tetragonal Zn<sub>4</sub>AuAgNi<sub>6</sub> (I4/mmm), fixed Pd<sub>6</sub>AgAuZn<sub>4</sub> cell by HSE06 -> DOS near E<sub>F</sub> (about ±0.4 eV) 0.325 states/eV per atom
orthorhombic RuTiBa<sub>4</sub>O<sub>8</sub> (Cmmm) by MACE-MPA-0 (machine-learned potential) -> bulk elastic modulus 95 GPa
In2Al6As7Bi (P3m1) by GFN1-xTB (tight binding) (remark: without LO-TO splitting) -> maximum zone-center phonon frequency (no LO-TO splitting) 340 1/cm
orthorhombic PbCuHf (Pnma) by LDA -> calculated E<sub>gap</sub> 0.0 eV